According to r²SCAN, an O atom (bonded to 2 In and 2 Zn; 3.68 Å from the defect) at interstitial H (charge -1; as a hydroxyl; nearest metals In at 2.3 Å, Zn at 2.4 Å, Zn at 2.6 Å, In at 2.7 Å and Zn at 2.7 Å) in amorphous In-Zn-O with In:Zn = 1:3 (remark: not checked against measurements; a learned potential made the glass; it may ionize in a larger cell; metals trap two of the electrons, and in HSE06 such forms are almost never as stable as charge +1; without the cell's charged background, about 0.2 eV higher per unit of positive charge; with the core hole its sign may differ) has an initial-state oxygen 1s core-electron binding energy minus its mean value in the film without defects of 0.15 eV and a change in the atom's initial-state O 1s binding energy on introducing the defect of 0.22 eV. At the r²SCAN level, an O atom (bonded to 1 In, 1 Ga and 1 Zn; 3.97 Å from the defect) at interstitial H (charge -1; as a hydroxyl; nearest metals Ga at 2.3 Å, Zn at 2.6 Å, In at 2.8 Å, In at 2.8 Å and Zn at 2.9 Å) in amorphous InGaZnO4 of low density (5.53 g/cm³) (remark: not checked against measurements; a learned potential made the glass; it may ionize in a larger cell; metals trap two of the electrons, and in HSE06 such forms are almost never as stable as charge +1; includes a lasting rearrangement of the glass; without the cell's charged background, about 0.2 eV higher per unit of positive charge; with the core hole its sign may differ) shows an initial-state oxygen 1s core-electron binding energy minus its mean value in the film without defects of -0.46 eV and a change in the atom's initial-state O 1s binding energy on introducing the defect of 0.02 eV. According to r²SCAN, an O atom (bonded to 2 Ga and 1 Zn; 2.82 Å from the defect) at an O vacancy holding one H (charge -1; as H on metal; the missing O was bonded to 3 In and 1 Ga; nearest metals In at 2.2 Å, In at 2.2 Å, Ga at 2.6 Å, In at 2.9 Å and In at 3.0 Å) in a-InGaZnO (In:Ga:Zn = 4:1:1) (remark: not checked against measurements; a learned potential made the glass; metals trap two of the electrons, and in HSE06 such forms are almost never as stable as charge +1; includes a lasting rearrangement of the glass; without the cell's charged background, about 0.2 eV higher per unit of positive charge; with the core hole its sign may differ) has an initial-state oxygen 1s core-electron binding energy minus its mean value in the film without defects of 0.54 eV and a change in the atom's initial-state O 1s binding energy on introducing the defect of 0.62 eV. At the r²SCAN level, an O atom (bonded to 1 In and 2 Ga; 3.35 Å from the defect) at interstitial H (charge +1; as a hydroxyl; nearest metals In at 2.7 Å, In at 2.7 Å, In at 2.7 Å, Ga at 3.0 Å and In at 3.3 Å) in amorphous In-Ga-O with In:Ga = 1:1 (remark: not checked against measurements; a learned potential made the glass; without the cell's charged background, about 0.2 eV higher per unit of positive charge; with the core hole its sign may differ) shows an initial-state oxygen 1s core-electron binding energy minus its mean value in the film without defects of 0.38 eV and a change in the atom's initial-state O 1s binding energy on introducing the defect of -0.02 eV. At the r²SCAN level, an O atom (bonded to 1 Ga and 2 Zn; 3.01 Å from the defect) at an O vacancy holding one H (charge -1; as H on metal; the missing O was bonded to 2 In and 1 Ga; nearest metals Ga at 1.8 Å, In at 1.8 Å, In at 2.0 Å, Ga at 3.2 Å and Ga at 3.2 Å) in a-InGaZnO (In:Ga:Zn = 1:3:2) (remark: not checked against measurements; a learned potential made the glass; it may ionize in a larger cell; metals trap two of the electrons, and in HSE06 such forms are almost never as stable as charge +1; without the cell's charged background, about 0.2 eV higher per unit of positive charge; with the core hole its sign may differ) shows an initial-state oxygen 1s core-electron binding energy minus its mean value in the film without defects of -0.46 eV and a change in the atom's initial-state O 1s binding energy on introducing the defect of -0.04 eV. According to r²SCAN, an O atom (bonded to 2 In and 1 Ga; 3.41 Å from the defect) at interstitial H (charge -1; as a hydroxyl; nearest metals In at 2.5 Å, In at 2.7 Å, In at 2.7 Å, In at 2.7 Å and In at 2.8 Å) in amorphous In-Ga-O with In:Ga = 3:1 (remark: not checked against measurements; a learned potential made the glass; it may ionize in a larger cell; metals trap two of the electrons, and in HSE06 such forms are almost never as stable as charge +1; without the cell's charged background, about 0.2 eV higher per unit of positive charge; with the core hole its sign may differ) has an initial-state oxygen 1s core-electron binding energy minus its mean value in the film without defects of -0.41 eV and a change in the atom's initial-state O 1s binding energy on introducing the defect of -0.11 eV. At the r²SCAN level, an O atom (bonded to 2 In and 2 Zn; 2.83 Å from the defect) at an O vacancy holding two H (charge +2; as one H on metal and a hydroxyl; the missing O was bonded to 3 In and 1 Zn; nearest metals In at 2.0 Å, In at 2.5 Å, In at 2.6 Å, Zn at 2.6 Å and In at 3.6 Å) in a-InGaZnO (In:Ga:Zn = 5:1:3) (remark: not checked against measurements; a learned potential made the glass; without the cell's charged background, about 0.2 eV higher per unit of positive charge; with the core hole its sign may differ) shows an initial-state oxygen 1s core-electron binding energy minus its mean value in the film without defects of 0.07 eV and a change in the atom's initial-state O 1s binding energy on introducing the defect of 0.00 eV. According to r²SCAN, an O atom (bonded to 1 In, 1 Ga and 1 Zn; to 2 In and 1 Ga without the defect; 3.16 Å from the defect) at interstitial H (charge -1; as H on metal; nearest metals Ga at 1.6 Å, Zn at 2.1 Å, In at 3.1 Å, Zn at 3.2 Å and In at 3.3 Å) in amorphous In-Ga-Zn oxide (In:Ga:Zn = 3:1:2) (remark: not checked against measurements; a learned potential made the glass; usually not the lowest form at this charge; includes a lasting rearrangement of the glass; without the cell's charged background, about 0.2 eV higher per unit of positive charge; with the core hole its sign may differ) has an initial-state oxygen 1s core-electron binding energy minus its mean value in the film without defects of -0.13 eV and a change in the atom's initial-state O 1s binding energy on introducing the defect of -0.15 eV. According to r²SCAN, an O atom (bonded to 2 In and 1 Ga; 3.15 Å from the defect) at an O vacancy holding one H (charge -1; as H on metal; the missing O was bonded to 3 In and 1 Zn; nearest metals Zn at 1.9 Å, In at 2.2 Å, In at 2.2 Å, In at 2.8 Å and Zn at 3.5 Å) in amorphous In-Ga-Zn oxide (In:Ga:Zn = 2:1:1) (remark: not checked against measurements; a learned potential made the glass; it may ionize in a larger cell; metals trap two of the electrons, and in HSE06 such forms are almost never as stable as charge +1; without the cell's charged background, about 0.2 eV higher per unit of positive charge; with the core hole its sign may differ) has an initial-state oxygen 1s core-electron binding energy minus its mean value in the film without defects of -0.16 eV and a change in the atom's initial-state O 1s binding energy on introducing the defect of 0.04 eV. According to r²SCAN, an O atom (bonded to 1 In, 1 Ga and 2 Zn; 2.80 Å from the defect) at an O vacancy holding two H (charge +2; as one H on metal and a hydroxyl; the missing O was bonded to 2 In, 1 Ga and 1 Zn; nearest metals Zn at 1.9 Å, In at 2.2 Å, Ga at 2.4 Å, In at 2.6 Å and Zn at 3.2 Å) in a-InGaZnO (In:Ga:Zn = 2:1:2) (remark: not checked against measurements; a learned potential made the glass; without the cell's charged background, about 0.2 eV higher per unit of positive charge; with the core hole its sign may differ) has an initial-state oxygen 1s core-electron binding energy minus its mean value in the film without defects of 0.50 eV and a change in the atom's initial-state O 1s binding energy on introducing the defect of 0.25 eV. At the r²SCAN level, an O atom (bonded to 1 In and 3 Zn; 3.38 Å from the defect) at an O vacancy (charge 0; the missing O was bonded to 2 In, 1 Ga and 1 Zn; nearest metals Ga at 1.6 Å, In at 1.8 Å, Zn at 2.3 Å, In at 2.7 Å and In at 3.5 Å) in amorphous In-Ga-Zn oxide (In:Ga:Zn = 5:1:6) (remark: not checked against measurements; a learned potential made the glass; with the core hole its sign may differ) shows an initial-state oxygen 1s core-electron binding energy minus its mean value in the film without defects of 0.13 eV and a change in the atom's initial-state O 1s binding energy on introducing the defect of 0.14 eV.